{"compound": "tetragonal ZrRhPd2", "space_group": "P4/mmm", "method": "r²SCAN", "volume [Å³ per atom]": 16}